DFT results

r2SCAN ΔSCF on r2SCAN+rVV10 geometries run on (010) β-Ga2O3 hydroxylated to 5.8 bridging and 5.8 terminal OH/nm², O atom (in C4H10GaO3; bonded to 2 O; accepting an H bond from O) of the adsorbed product of the step O-GaEt2* + O3 → O-GaEt(CH2CH2-OOOH)* (earlier: GaEt3 binds at O-H and loses Et as C2H6), 0.73 nm⁻² coverage (remark: its lab check passed, but had no case like this; the product may have lower forms; less sure, as electrons probably drifted into a level that the hole pulls down) finished: core-level O 1s binding energy (from the vacuum level of the adsorbate-free surface, calibrated to one measured line) = 540.01 eV, core-level O 1s binding-energy shift (relative to the substrate's own line) = 4.27 eV, final-state (screening) part of the O 1s shift (relative to the substrate's own line) = 0.59 eV
PBEsol ΔSCF on r2SCAN+rVV10 geometries run on (0001)-oriented α-Al2O3 with its surface hydroxylated to 15.3 bridging OH per nm², O atom (in a molecule with no bond to the surface; bonded to C and Ir; one of 6 alike) of intact adsorbed Ir(acac)3, 0.73 nm⁻² coverage (remark: its lab check passed, but had no case like this) finished: core-level O 1s binding energy (from the vacuum level of the adsorbate-free surface, calibrated to one measured line) = 536.62 eV, core-level O 1s binding-energy shift (relative to the substrate's own line) = 2.28 eV
r2SCAN ΔSCF on r2SCAN+rVV10 geometries run on (10-10)-oriented GaN whose outermost Ga atoms each carry one OH and whose outermost N atoms each carry one H, surface O atom (bonded to H, and to Si of the adsorbate; accepting an H bond from N, donating an H bond to O; 0.9 Å above the adsorbate-free surface's top heavy atom) beside reacted SiMe3Cl (split into C3H10OSi (with OH from the slab, with no bond to the surface) and Cl (on Ga)), 1.01 nm⁻² coverage (remark: its lab check passed, but had no case like this; other products may be lower) finished: core-level O 1s binding energy (from the vacuum level of the adsorbate-free surface, calibrated to one measured line) = 536.15 eV
PBEsol ΔSCF on r2SCAN+rVV10 geometries run on α-cristobalite SiO2(101) with 4.9 single silanols per nm², O atom (in ClCrO2; bonded to Cr; accepting an H bond from O; one of 2 alike) of the adsorbed product of the step O-H* + CrO2Cl2 → O-CrO2Cl* + HCl, coverage 0.61 per nm² (remark: its lab check passed, but had no case like this; the product may have lower forms; less sure, as electrons probably drifted into a level that the hole pulls down) finished: core-level O 1s binding energy (from the vacuum level of the adsorbate-free surface, calibrated to one measured line) = 537.85 eV, core-level O 1s binding-energy shift (relative to the substrate's own line) = -0.09 eV
HSE06 ΔSCF on r2SCAN+rVV10 geometries run on HfO2(001) (monoclinic, aminated, 3.8 bridging NH2 + 3.8 bridging OH per nm²), surface O atom (bonded to H and 2 Hf; accepting an H bond from O, donating an H bond to Cl; 0.3 Å below the adsorbate-free surface's top heavy atom) beside reacted HCl (split into Cl (on Hf) and H (on O)), 0.95 nm⁻² coverage (remark: its lab check passed, but had no case like this; the surface is metastable, as it has a lower form; other products may be lower) finished: core-level O 1s binding energy (from the vacuum level of the adsorbate-free surface, calibrated to one measured line) = 536.48 eV, core-level O 1s binding-energy shift (relative to the substrate's own line) = 1.78 eV
HSE06 ΔSCF on r2SCAN+rVV10 geometries run on hydroxyl-covered monoclinic ZrO2(-111) with a bridging OH density of 4.5 × 10¹⁴ cm⁻², surface O atom (bonded to 3 Zr, and to Si of the adsorbate; 0.6 Å below the adsorbate-free surface's top heavy atom) beside intact adsorbed Si(nPr)Cl3, 0.75 nm⁻² coverage (remark: its lab check passed, but had no case like this; partly dissociated, with a bond stretched by over 18%; at best metastable, as a reacted form is lower; a bond of the surface opens) finished: core-level O 1s binding energy (from the vacuum level of the adsorbate-free surface, calibrated to one measured line) = 535.49 eV, core-level O 1s binding-energy shift (relative to the substrate's own line) = 0.86 eV
r2SCAN ΔSCF on r2SCAN+rVV10 geometries run on hydroxylated wurtzite ZnO(0001), with 5.6 bridging OH per nm², O atom (in CH4GaO; bonded to H and Ga, and to Zn of the surface) of the adsorbed product of the step O-GaMe2* + H2O → O-GaMe(OH)* + CH4 (earlier: GaMe3 binds at O-H and loses Me as CH4), coverage 0.92 per nm² (remark: its lab check passed, but had no case like this; the slab has an unscreened polarization field; the slab's own field lowers the top's lines by roughly 0.2 eV against the substrate's; the product may have lower forms) finished: core-level O 1s binding energy (from the vacuum level of the adsorbate-free surface, calibrated to one measured line) = 535.05 eV, core-level O 1s binding-energy shift (relative to the substrate's own line) = 1.77 eV, initial-state part of the O 1s shift (relative to the substrate's own line) = 0.54 eV
PBEsol ΔSCF on r2SCAN+rVV10 geometries run on hydroxyl-covered anatase TiO2(001) with a terminal OH density of 4.7 × 10¹⁴ cm⁻², O atom (bonded to H and C, and to Ti of the surface) of intact adsorbed BuOH, 0.78 nm⁻² coverage (remark: the real surface's full reconstruction is left out) finished: core-level O 1s binding energy (from the vacuum level of the adsorbate-free surface, calibrated to one measured line) = 539.04 eV, core-level O 1s binding-energy shift (relative to the substrate's own line) = 3.35 eV
PBEsol ΔSCF on r2SCAN+rVV10 geometries run on amorphous Si2N2O (NH2: 1.7 nm⁻², OH: 3.4 nm⁻², NH: 3.4 nm⁻²), surface O atom (bonded to H and Si, and to In of the adsorbate; donating an H bond to N; 1.0 Å below the adsorbate-free surface's top heavy atom) beside intact adsorbed InMe3, 0.85 nm⁻² coverage (remark: its lab check passed, but had no case like this; one small patch, and a learned potential made the glass; the surface is metastable, as it has a lower form) finished: core-level O 1s binding energy (from the vacuum level of the adsorbate-free surface, calibrated to one measured line) = 537.17 eV, core-level O 1s binding-energy shift (relative to the substrate's own line) = 0.82 eV
r2SCAN ΔSCF on r2SCAN+rVV10 geometries run on bare GaAs (110) substrate, O atom (bonded to 2 H, and to Ga of the surface) of intact adsorbed H2O, 0.74 nm⁻² coverage (remark: its lab check passed, but had no case like this) finished: core-level O 1s binding energy (from the vacuum level of the adsorbate-free surface, calibrated to one measured line) = 538.59 eV
HSE06 ΔSCF on r2SCAN+rVV10 geometries run on clean bixbyite In2O3(111) surface, O atom (bonded to O and In of the surface) of adsorbed atomic O, 0.56 nm⁻² coverage (remark: a bond of the surface opens) finished: core-level O 1s binding energy (from the vacuum level of the adsorbate-free surface, calibrated to one measured line) = 535.68 eV, core-level O 1s binding-energy shift (relative to the substrate's own line) = 0.78 eV
RPBE ΔSCF on r2SCAN+rVV10 geometries run on bare TiN (100) substrate, O atom (bonded to C and Si, and to Ti of the surface; O-C 1.42 Å, O-Si 1.78 Å, O-surface Ti 2.10 Å; one of 2 alike) of intact adsorbed Si(OEt)4, 0.86 nm⁻² coverage (remark: its lab check passed, but had no case like this; the hole is probably overscreened in this small cell) finished: core-level O 1s binding energy (from the Fermi level, calibrated to one measured line) = 532.75 eV
r2SCAN ΔSCF on r2SCAN+rVV10 geometries run on bare, unpassivated (001) surface of the C54 polymorph of TiSi2, O atom (in CH3O; bonded to C, and to Ti of the surface) of reacted SiMe3(OMe) (split into C3H9Si (on Si and Ti) and CH3O (on Ti)), 0.64 nm⁻² coverage (remark: its lab check passed, but had no case like this; the thin slab distorts; the surface is metastable, as it has a lower form; other products may be lower) finished: core-level O 1s binding energy (from the Fermi level, calibrated to one measured line) = 531.07 eV
PBEsol ΔSCF on r2SCAN+rVV10 geometries run on Si(100)-(2×1) with one NH2 and one H coadsorbed on each dimer in a non-alternating arrangement along the row, O atom (in O2Ru; bonded to Ru, and to 2 Si of the surface) of reacted RuO4 (split into ORu (on Si) and 3 × O (on Si)), 0.85 nm⁻² coverage (remark: its lab check passed, but had no case like this; other products may be lower) finished: core-level O 1s binding energy (from the vacuum level of the adsorbate-free surface, calibrated to one measured line) = 535.75 eV
HSE06 ΔSCF on r2SCAN+rVV10 geometries run on hydroxylated rutile SnO2(110), 4.7 OH_t and 4.7 OH_b per nm², surface O atom (bonded to H and Sn, and to Zn of the adsorbate; 0.1 Å above the adsorbate-free surface's top heavy atom) beside the adsorbed product of the step O-H* + ZnEt2 → O-ZnEt* + C2H6, 0.78 nm⁻² coverage (remark: its lab check passed, but had no case like this; the product may have lower forms) finished: core-level O 1s binding energy (from the vacuum level of the adsorbate-free surface, calibrated to one measured line) = 537.56 eV, core-level O 1s binding-energy shift (relative to the substrate's own line) = 1.53 eV
r2SCAN ΔSCF run on amorphous HfO2 sandwiched between TiN(001) electrodes, O atom (bonded to 3 Hf at 1.99 to 2.31 Å; 2.7 Å from the defect's centre; 4.0 Å into the amorphous HfO2 from the electrode's outer plane) at interstitial O (1.9 Å into the amorphous HfO2 from the electrode's outer plane) in a stack (remark: atoms' shifts narrowly missed their lab check; one small model of the interface; the stack has a lower, rebuilt form; includes a wider rearrangement of the stack; atoms move off their sites; the oxide's binding energies are probably too high) finished: core-level O 1s binding energy (from the Fermi level, calibrated to one measured line) = 530.69 eV
RPBE ΔSCF on r2SCAN+rVV10 geometries run on (110) surface of molybdenum with a 2×1 superstructure of oxygen in threefold hollows at half-monolayer coverage, surface O atom (bonded to H and 2 Mo; donating an H bond to O; 0.5 Å above the adsorbate-free surface's top heavy atom) beside reacted 2,2,6,6-tetramethyl-3,5-heptanedione (enol) (split into C11H19O2 (on Mo) and H (on O)), 0.55 nm⁻² coverage (remark: its lab check passed, but had no case like this; other products may be lower) finished: core-level O 1s binding energy (from the Fermi level, calibrated to one measured line) = 531.31 eV
PBEsol ΔSCF on r2SCAN geometries run on monoclinic-phase HfO2(010) between two Mo(110) electrodes, O atom (bonded to 4 Hf at 2.09 to 2.21 Å; 2.6 Å from the defect's centre; 4.0 Å into the monoclinic HfO2(010) from the electrode's outer plane) at interstitial O (1.5 Å outside the electrode's outer plane) in a stack (remark: atoms' shifts narrowly missed their lab check; one small model of the interface; the oxide's binding energies are probably too high) finished: core-level O 1s binding energy (from the Fermi level, calibrated to one measured line) = 531.71 eV
PBEsol ΔSCF on r2SCAN+rVV10 geometries run on hydroxylated hexagonal La2O3(0001), with 10.0 OH per nm², O atom (bonded to H and C, and to La of the surface; donating an H bond to O) of intact adsorbed acetylacetone (enol), coverage 0.83 per nm² (remark: its lab check passed, but had no case like this; one of several forms of this termination; the surface is metastable, as it has a lower form; at best metastable, as a reacted form is lower; a bond of the surface opens; a little less sure, as it converged slowly) finished: core-level O 1s binding energy (from the vacuum level of the adsorbate-free surface, calibrated to one measured line) = 535.65 eV
LAK ΔSCF on r2SCAN geometries run on orthorhombic Hf0.5Zr0.5O2 slab between the (111) surfaces of two TiN electrodes, O atom (bonded to 3 Ti at 2.06 to 2.54 Å and 2 Hf at 2.17 to 2.27 Å; 2.6 Å from the defect's centre; 1.5 Å outside the electrode's outer plane that the polarization points away from) at interstitial H (1.8 Å into the orthorhombic Hf0.5Zr0.5O2 from the electrode's outer plane that the polarization points away from) in a stack (remark: atoms' shifts narrowly missed their lab check; one small model of the interface; the stack's own moments are left out; the oxide's binding energies are probably too high) finished: core-level O 1s binding energy (from the Fermi level, calibrated to one measured line) = 531.13 eV
LAK ΔSCF on r2SCAN geometries run on amorphous SiO2 between TiN(001) electrodes with 1.7 more O per nm², O atom (bonded to 1 Si at 1.62 Å and 1 La at 2.20 Å with an angle of 149°; bonded to the added La; 3.7 Å into the amorphous SiO2 from the electrode's outer plane) at La on Si's site (2.9 Å into the amorphous SiO2 from the electrode's outer plane) in a stack (remark: atoms' shifts narrowly missed their lab check; one small model of the interface; atoms move off their sites; the oxide's binding energies are probably too high) finished: core-level O 1s binding energy (from the Fermi level, calibrated to one measured line) = 530.65 eV